Computed values

At the r2SCAN with HSE06 band edges level, interstitial Cr in zinc-blende GeSi (F-43m) (remark: a lower state may be missing) shows a highest stable charge state of 1 e and a minimum stable charge state of 0.00 e.
At the r2SCAN with HSE06 band edges level, Zn$_{i}$ in c-boron monophosphide (remark: a lower state may be missing; a further charge may be stable) shows a highest stable charge state of 2 e and a minimum stable charge state of 0.00 e.